Computed values

Calculations on Si: the Si(001) surface with 1 B, 1 P, 1 Si and 1 H added, structure fe3f67 with PBEsol yield an energy from the start of -0.56 eV.